compound	space group	system	method	remark	highest zone-center phonon [cm⁻¹]
RhCuAl4	P4/mmm, tetragonal	-	SevenNet-l3i5 (machine-learned potential)	without LO-TO splitting	379
alpha-PbO	P4/nmm	-	r2SCAN+rVV10	without LO-TO splitting	419
WS3	Pm-3m, cubic	+2.4% isotropic strain within the (111) plane	PET-OMAD-S (machine-learned potential)	without LO-TO splitting	385
Cd2GaTaAs4	Pmm2, orthorhombic	-	PBEsol	without LO-TO splitting	256
KYZr2O6	P4/mmm	-	MACE-MPA-0 (machine-learned potential)	without LO-TO splitting	802
Al5P3As2	R3m, rhombohedral	+1% uniaxial strain parallel to [0001]	MACE-MPA-0 (machine-learned potential)	without LO-TO splitting	430
Li12CrMoN8	P-4m2, tetragonal	-	PET-OMat-S (machine-learned potential)	without LO-TO splitting	882
InGa2AlO6	Cm, monoclinic	-	SevenNet-l3i5 (machine-learned potential)	without LO-TO splitting	729
Pb4SnSe3Te2	Cm, monoclinic	-	GFN1-xTB (tight binding)	without LO-TO splitting	194
AlGa	P4/mmm, tetragonal	-	LDA	without LO-TO splitting	235
B2NP	R3m, rhombohedral	-	GFN1-xTB (tight binding)	without LO-TO splitting	953
L12 Ni3Si	-	-	MACE-MPA-0 (machine-learned potential)	without LO-TO splitting	300